Computed values

TiVTe in F$\bar{4}$3m; PBE; volume: 20.4 Å^3/atom
SrMg(CO$_3$)$_2$ in R32; HSE06; theoretical smallest direct band-gap energy E$_g$,dir: 6.96 eV; density: 3.30 g cm⁻³